wurtzite aluminum nitride (No. 186), B–Ca complex (B_Al–Ca_Al), charge +1, spin 1, about C1 symmetry, nucleus: Al with 4 N at 1.83 to 1.91 Å, 1.91 Å from the atom with the most spin by DD-PBE0 on HSE06 geometries (remark: the isotropic part lacks core polarization) → ²⁷Al isotropic hyperfine coupling constant -12.8 MHz, ²⁷Al anisotropic hyperfine constant b (A∥ = a + 2b) 0.72 MHz
corundum (aluminum oxide), Ga–H complex (Ga_Al–Hᵢ), charge 0, spin 1/2, about C3 symmetry, nucleus: Al with 6 O at 1.85 to 1.98 Å, 3.67 Å from the atom with the most spin, mean of 3 alike, the lower in isotropic coupling's size of 2 such by HSE06 hybrid DFT (remark: this charge is never the stable one; the isotropic part lacks core polarization) → ²⁷Al isotropic hyperfine coupling constant 2.04 MHz, ²⁷Al anisotropic hyperfine constant b (A∥ = a + 2b) 0.57 MHz